Simulation summary

[r2SCAN + SOC] Cu2HgGeSeS3 (Cm), holes (remark: The undoped crystal's own electrons and holes change the coefficient by 10 μV/K or more up to 10¹⁸ per cm³ at 300 K, up to 10¹⁹ at 600 K and up to 10²⁰ at 900 K, and the second set's often at heavier doping and lower temperature too. Those values, of which some even have their sign reversed, hang on the gap, and on giving electrons and holes the same relaxation time. r2SCAN usually makes a gap too narrow. HSE06 gives these bands a gap of 0.95 eV): Seebeck coefficient at 600 K (doping 1e+18 per cm³) = -94 μV/K, Seebeck coefficient at 600 K (doping 1e+19 per cm³) = 278 μV/K, Seebeck coefficient at 600 K (doping 1e+20 per cm³) = 294 μV/K, Seebeck coefficient at 600 K (doping 1e+21 per cm³) = 132 μV/K
[r2SCAN+rVV10] BiAlSeCl₄ (I-4, tetragonal), at 300 kelvin: lattice thermal conductivity within one 100 nm grain (a) = 0.29 W/(m K), lattice thermal conductivity within one 100 nm grain (b) = 0.29 W/(m K), lattice thermal conductivity within one 100 nm grain (c) = 0.25 W/(m K)